crystal; space group; theory; mean interband ε2 from 800 to 2500 nm
Ba2MgAg3As4; P-4m2; r2SCAN; 5.4
ZrCr2; I4_1/amd, #141; r2SCAN; 43
Y3Ni2PdAl3; P-62m, #189; r2SCAN; 30
Zr2PdGa3; P6_3/mmc, #194; r2SCAN; 36
Sc5MgZn6; Immm, #71; r2SCAN; 21
Ba4InSn3; Pmm2; r2SCAN; 8.9
La2NiIr3Ga4; P-4m2, #115; r2SCAN; 39
La2Ag3Al5; Ibam, #72; r2SCAN; 30
ZrPtH; P4/nmm, #129; r2SCAN; 8.6
Au12Zn3Al; P4/mmm, #123; r2SCAN; 17
Au2HfAl; P6_3/mmc, #194; r2SCAN; 20
ZrRhSi; Pnma, #62; r2SCAN; 25
Ti3CTe3; P2_1/m, #11; r²SCAN+rVV10; 19
Sc4GaS3; I4/mmm, #139; r2SCAN; 18
Ti5CoZn4; P4/mmm; r2SCAN; 32
LaPt5Ge2; Immm, #71; r2SCAN; 36